{"formula": "first intermediate in the aqueous cleavage of the Zr-N bond of Zr(OH)3-NH2 (a cluster model of the oxidised surface of a nitride of Zr) by H3PO4", "case": "3 further explicit waters, etchant at 1 mol/L, a path on which the metal first binds the new group; at this point: with the bond whole and a new group other than water on the metal", "xc": "ωB97M-V/SMD//B3LYP-D4", "Wiberg bond index of the Zr–N bond to the leaving group": 0.33, "IAO-derived charge of the zirconium center [e]": 1.71, "charge of the departing N atom in the intrinsic atomic orbital basis [e]": -0.80}